Simulation summary

Compound & Space group & Case & Functional & Result \\
\hline
CuGaBr$_{4}$ (copper gallium bromide) & - & two-dimensional structure, +4% equibiaxial in-plane strain & GGA-PBEsol & mean distance to the nearest neighbour 2.561 Å; height between the outermost atoms 2.960 Å; shortest distance from Br to its first shell of neighbours 2.483 Å; longest distance from Br to its first shell of neighbours 2.752 Å \\
TiCr$_{3}$O$_{6}$ (titanium chromium oxide) & R3 & shear strain of +4.5% between the [1$\bar{1}$00] and [0001] directions & GGA-PBE & mean distance to the nearest neighbour 1.965 Å; shortest distance from O to its first shell of neighbours 1.952 Å; longest distance from O to its first shell of neighbours 2.131 Å \\
NbPO5 & P4/nmm & -3% biaxial strain in the (001) plane, other dimensions held & GGA-PBE & mean distance to the nearest neighbour 1.593 Å; shortest distance from O to its first shell of neighbours 1.526 Å; longest distance from O to its first shell of neighbours 1.763 Å \\
Bi2As2SeTe5 & - & sheet, on the lattice of Bi2Sb2SeTe5 & GGA-PBEsol & mean distance to the nearest neighbour 2.817 Å; height between the outermost atoms 7.072 Å; mean distance from the As site to its 6 nearest neighbours 2.918 Å \\
TlAgNiF$_{4}$ (thallium silver nickel fluoride) & I4mm & constrained to the TlNaNiF$_{4}$ lattice & GGA-PBEsol & mean distance to the nearest neighbour 2.132 Å; mean distance from the Ag site to its 9 nearest neighbours 2.703 Å \\
ZnCd$_{2}$SSe$_{2}$ & Cm & +2% (100) biaxial strain, out-of-plane dimension fixed & r²SCAN & mean distance to the nearest neighbour 2.534 Å; shortest distance from S to its first shell of neighbours 2.408 Å; longest distance from S to its first shell of neighbours 2.607 Å \\
TaMoSe4 & P-6m2 & +2.4% biaxial strain in the (0001) plane, other dimensions held & rev-vdW-DF2 & mean distance to the nearest neighbour 2.592 Å; shortest distance from Se to its first shell of neighbours 2.575 Å; longest distance from Se to its first shell of neighbours 2.610 Å \\
RuP$_{2}$ (ruthenium phosphide) & Pnnm & constrained to the FeP$_{2}$ lattice & GGA-PBEsol & mean distance to the nearest neighbour 2.152 Å; mean distance from the Ru site to its 6 nearest neighbours 2.249 Å \\